Computed values

Calculations on a (110) film of RuIrSi₂ (thickness ≈ 15 Å, Pd substituted for the outermost Ru) with DFT-PBEsol yield a mean distance to the nearest neighbour of 2.476 Å, a height between the outermost atoms of 12.81 Å and a distance from a replaced site to the nearest atom of the rest of the film of 2.485 Å.